| Formula | Symmetry | Method | Result | expt. |
|---|---|---|---|---|
| Ti6Nb2Pd | P-1 | r2SCAN meta-GGA | worst-axis resistivity scaling figure of merit ρ0 × λ 28.4 ×10⁻¹⁶ Ω m² | - |
| GeS | P4/m, No. 83 | r2SCAN+rVV10 | shear modulus of elasticity 8.8 GPa; Young's modulus 22.7 GPa; Poisson ratio 0.28; density 3.47 g/cc; incompressibility K 13.5 GPa; universal elastic anisotropy (AU) 3.5 | GeS (alpha-SnS type, Pnma): bulk modulus = 40.7 GPa; GeS (amorphous): density = 3.31 g/cm³ |